zinc-blende GaAs (F-43m), Be on Ga's site next to a vacancy of Ga, net spin 2 μB at charge -2 and 1 μB at charge -3 by DD-r2SCAN (remark: the pair isn't bound at some charges; such values missed their lab check) => vertical photoluminescence energy for electron capture at charge -2 0.45 eV, vertical hole photoionization energy of the defect in charge state -2 0.90 eV